DFT results

formula  case  method  remark  result
cyclo[C(C(C)(CH2))CHCHCCHCH] adsorbed on Ru(10-11)  -  optB88-vdW//rev-vdW-DF2  the same calculation in rev-vdW-DF2 missed its lab check  formation energy with CH<sub>4</sub>(g) and H<sub>2</sub>(g) as reference states 7.72 eV
oxygen vacancy in amorphous In–Ga–Zn–O (In:Ga:Zn = 3:1:1)  mean over sites, Fermi level at the conduction band minimum, against ½O2  HSE06  a learned potential made the glass; not checked against measurements; some of its traps are shallow in r2SCAN, and may ionise in a larger cell  defect formation energy, q = 0 3.30 eV
incoming H atom adsorbed on Mo(110) with 9.1 H per nm² already on the surface  1.75 nm² cell  rev-vdW-DF2  this method missed its lab check on clean surfaces  ΔE<sub>form</sub>, H<sub>2</sub>(g) reference -0.75 eV
interstitial H near the interfaces of the Si(110)/SiO<sub>2</sub>/HfO<sub>2</sub> stack  2.7 Å into the amorphous SiO2 from interface 4, the lower (110) face of Si against SiO2, bonded to 1 O at charge +1, bonded to 1 H at charge -1, Fermi level at the VBM of Si, against H2 molecules  HSE06  one site in one model; the defect moves or rebonds away from this site; not checked against measurements  formation energy (q = 0) 1.17 eV; formation energy (q = -1) 2.00 eV
Ru(OH) adsorbed on the Al-terminated RuAl(100) surface  -  RPBE//rev-vdW-DF2  the same calculation in rev-vdW-DF2 missed its lab check  energy of formation from Ru(s), H<sub>2</sub>O(g) and H<sub>2</sub>(g) 0.41 eV
SiI<sub>3</sub> on Co/Si-terminated CoSi(100)  -  r²SCAN+rVV10//rev-vdW-DF2  the same calculation in rev-vdW-DF2 missed its lab check; some starts fell apart, so it may be short-lived; the slab's lower magnetic state isn't used  reaction energy to form it from the gases HI, SiH<sub>4</sub> and H<sub>2</sub> -4.84 eV
Al(CH3)Br adsorbed on Al-terminated Al3Ta(110)  -  optB88-vdW//rev-vdW-DF2  the same calculation in rev-vdW-DF2 missed its lab check  reaction energy to form it from solid aluminum and gaseous HBr, CH<sub>4</sub> and H<sub>2</sub> -1.63 eV
OH adsorbed on the Rh(111) surface precovered with 6.0 × 10^14 CO/cm²  1.01 nm² cell  RPBE//rev-vdW-DF2  the same calculation in rev-vdW-DF2 missed its lab check on clean surfaces  formation energy with H<sub>2</sub>O(g) and H<sub>2</sub>(g) as reference states 0.52 eV; ΔE<sub>ads</sub> relative to the clean surface (positive = weaker adsorption) -0.01 eV
interstitial O<sub>2</sub> in a-InGaZnO with In:Ga:Zn = 2:1:3  at a site beside a void where it rests at charge 0 as a triplet O2 molecule, with O bonded to Zn at 2.29 Å, and O bonded to In at 2.55 Å, Fermi level at the conduction band minimum, against O2 gas  HSE06  a learned potential made the glass; not checked against measurements, and a related check on crystals missed; without dispersion; one site in one model; includes a lasting rearrangement of the glass  defect formation energy, q = -2 0.37 eV
CH<sub>2</sub>N(CH<sub>2</sub>)NH<sub>2</sub>(ads) on Cu(111)  -  rev-vdW-DF2  this method missed its lab check  reaction energy to form it from the gases CH<sub>4</sub>, NH<sub>3</sub> and H<sub>2</sub> 3.95 eV
SiH3 adsorbed on Si/Ti-terminated C54-TiSi2(131) (axes a < b < c)  -  RPBE//rev-vdW-DF2  the same calculation in rev-vdW-DF2 missed its lab check  formation energy with SiH<sub>4</sub>(g) and H<sub>2</sub>(g) as reference states -0.91 eV
surface-bound SiClI on silicon-terminated tetragonal MoSi<sub>2</sub>(112)  -  r²SCAN+rVV10//rev-vdW-DF2  the same calculation in rev-vdW-DF2 missed its lab check  ΔE<sub>form</sub> (ref. HCl(g), SiH<sub>4</sub>(g), HI(g), H<sub>2</sub>(g)) -2.49 eV
TiF on Si/Ti-terminated Ti<sub>5</sub>Si<sub>3</sub>(0001)  -  r²SCAN+rVV10//rev-vdW-DF2  the same calculation in rev-vdW-DF2 missed its lab check; run without spin, with rev-vdW-DF2's change with spin added  energy of formation from Ti(s), HF(g) and H<sub>2</sub>(g) -2.45 eV
nitrogen substituting for oxygen in amorphous gallium zinc oxide with Ga:Zn = 1:5  at an O site originally bonded to Ga at 1.84 Å, Zn at 1.96 Å, Zn at 2.06 Å, Zn at 2.15 Å, Fermi level at the conduction band minimum, against ½N2 and ½O2  r2SCAN  a learned potential made the glass; not checked against measurements, and a related check on crystals missed; a single hole may be bound too weakly; one site in one model  defect formation energy, q = 0 4.58 eV
interstitial H near Si<sub>3</sub>N<sub>4</sub>-covered polar faces of Al<sub>0.25</sub>Ga<sub>0.75</sub>N  5.4 Å into the amorphous Si3N4 from interface 2, the N face, (000-1), of Al0.25Ga0.75N against Si3N4, bonded to 1 N at charge +1, bonded to 1 Si at charge -1, Fermi level at the VBM of Al0.25Ga0.75N, against H2 molecules  r2SCAN  one site in one model; not checked against measurements  formation energy (q = +1) -2.67 eV
BN(C(CH3)(NCH3))(CH3) adsorbed on Ir(111)  -  rev-vdW-DF2  this method missed its lab check  ΔE<sub>form</sub> (ref. BH<sub>3</sub>(g), NH<sub>3</sub>(g), CH<sub>4</sub>(g), H<sub>2</sub>(g)) 0.34 eV
Sc(CH3NC(CH3)NCH2)(Me-amd) adsorbed on Al/Sc-terminated Al3Sc(111)  Me-amd: N,N'-dimethylacetamidinate  optB88-vdW//rev-vdW-DF2  the same calculation in rev-vdW-DF2 missed its lab check  reaction energy to form it from solid scandium and gaseous CH<sub>4</sub>, NH<sub>3</sub> and H<sub>2</sub> 4.33 eV
Mo(NH)(PF<sub>3</sub>) on Mo/N-terminated β-Mo<sub>2</sub>N(001)  -  r²SCAN+rVV10//rev-vdW-DF2  the same calculation in rev-vdW-DF2 missed its lab check; some starts fell apart, so it may be short-lived  formation energy referenced to solid Mo and gas-phase HF, PH<sub>3</sub>, NH<sub>3</sub> and H<sub>2</sub> -2.72 eV
nitrogen substituting for oxygen in amorphous indium gallium oxide with In:Ga = 1:1  at an O site originally bonded to Ga at 1.83 Å, In at 2.11 Å, In at 2.16 Å, Fermi level at the conduction band minimum, against ½N2 and ½O2  r2SCAN  a learned potential made the glass; not checked against measurements, and a related check on crystals missed; a single hole may be bound too weakly; one site in one model  defect formation energy, q = 0 4.54 eV
SiClOC(CH3)(CHC(CH3)(O)) adsorbed on Ni/Si-terminated NiSi(010) (axes b < a < c)  -  RPBE//rev-vdW-DF2  the same calculation in rev-vdW-DF2 missed its lab check  ΔE<sub>form</sub> against gas-phase CH<sub>4</sub>, H<sub>2</sub>O, SiH<sub>4</sub>, HCl and H<sub>2</sub> 3.97 eV
Cl on O's site in amorphous In-Zn oxide (In:Zn = 1:5)  at an O site originally bonded to Zn at 1.94 Å, Zn at 1.94 Å, Zn at 2.03 Å, Zn at 2.14 Å, Fermi level at the conduction band minimum, against ½Cl2 and ½O2  HSE06  a learned potential made the glass; not checked against measurements; one site in one model  defect formation energy, q = +1 0.79 eV
Ni(cyclo[CCHCHCHCH])Cp adsorbed on Si-terminated NiSi2(111)  -  RPBE//rev-vdW-DF2  the same calculation in rev-vdW-DF2 missed its lab check  energy of formation from Ni(s), CH<sub>4</sub>(g) and H<sub>2</sub>(g) 13.57 eV
interstitial O in amorphous In-Ga-Zn oxide (In:Ga:Zn = 1:3:2)  at a site where it rests at charge 0 as a peroxide ion, with O bonded to Ga at 1.87 Å, Zn at 2.07 Å, and O bonded to In at 2.19 Å, In at 2.25 Å, Fermi level at the conduction band minimum, against ½O2  HISS  a learned potential made the glass; not checked against measurements, and a related check on crystals missed; one site in one model  defect formation energy, q = 0 0.89 eV; defect formation energy, q = -2 -2.24 eV
F on O's site in amorphous In-Ga-Zn oxide (In:Ga:Zn = 3:2:1)  mean over sites, Fermi level at the conduction band minimum, against ½F2 and ½O2  r2SCAN  a learned potential made the glass; not checked against measurements  defect formation energy, q = +1 -1.14 eV
nitrogen substituting for oxygen in amorphous indium gallium oxide with In:Ga = 1:2  at an O site originally bonded to Ga at 1.85 Å, In at 2.12 Å, In at 2.19 Å, Ga at 2.21 Å, Fermi level at the conduction band minimum, against ½N2 and ½O2  HISS  a learned potential made the glass; not checked against measurements, and a related check on crystals missed; one site in one model  defect formation energy, q = +1 6.39 eV; defect formation energy, q = -1 2.51 eV
cyclic adsorbate cyclo[CCHCH(O)CHCHCH] on a W(110) slab  -  optB88-vdW//rev-vdW-DF2  the same calculation in rev-vdW-DF2 missed its lab check  reaction energy to form it from the gases H<sub>2</sub>O, CH<sub>4</sub> and H<sub>2</sub> 4.16 eV
O interstitial in amorphous In-Ga-O (In:Ga = 2:1)  at a site where it rests at charge 0 as a peroxide ion, with O bonded to Ga at 1.86 Å, In at 2.17 Å, and O bonded to In at 2.22 Å, In at 2.52 Å, Fermi level at the conduction band minimum, against ½O2  HISS  a learned potential made the glass; not checked against measurements, and a related check on crystals missed; one site in one model; includes a lasting rearrangement of the glass  defect formation energy, q = -2 -2.23 eV
SiHF<sub>2</sub> adsorbed on Si-terminated MnP-type RhSi(011) (axes b < a < c)  -  r²SCAN+rVV10//rev-vdW-DF2  the same calculation in rev-vdW-DF2 missed its lab check  reaction energy to form it from the gases HF, SiH<sub>4</sub> and H<sub>2</sub> -3.94 eV
F_O in amorphous In-Ga-Zn-O (In:Ga:Zn = 3:1:2)  at an O site originally bonded to Ga at 1.95 Å, In at 2.08 Å, In at 2.19 Å, In at 2.27 Å, Fermi level at the conduction band minimum, against ½F2 and ½O2  HISS  a learned potential made the glass; not checked against measurements; one site in one model  defect formation energy, q = +1 -0.31 eV; defect formation energy, q = -1 -0.53 eV
Al(CH3CH(CH3)O)(C2H5) adsorbed on Al-terminated Al3Ti(110)  -  r²SCAN+rVV10//rev-vdW-DF2  the same calculation in rev-vdW-DF2 missed its lab check  reaction energy to form it from solid aluminum and gaseous CH<sub>4</sub>, H<sub>2</sub>O and H<sub>2</sub> 1.20 eV
nitrogen substituting for oxygen in amorphous indium zinc oxide with In:Zn = 1:3  at an O site originally bonded to Zn at 1.95 Å, Zn at 1.99 Å, Zn at 2.04 Å, In at 2.08 Å, Fermi level at the conduction band minimum, against ½N2 and ½O2  DD-PBE0  a learned potential made the glass; not checked against measurements, and a related check on crystals missed; a single hole may be bound too weakly; one site in one model; may include the glass's own relaxation  defect formation energy, q = 0 4.78 eV
O at an interstitial site in amorphous In-Ga-Zn oxide (In:Ga:Zn = 1:3:6 at. ratio)  at a site where it rests at charge 0 as a peroxide ion, with O bonded to Ga at 1.94 Å, Ga at 1.97 Å, Zn at 2.35 Å, and O bonded to Zn at 2.06 Å, Zn at 2.32 Å, Zn at 2.49 Å, Fermi level at the conduction band minimum, against ½O2  HSE06  a learned potential made the glass; not checked against measurements, and a related check on crystals missed; one site in one model  defect formation energy, q = 0 1.19 eV; defect formation energy, q = -2 -1.66 eV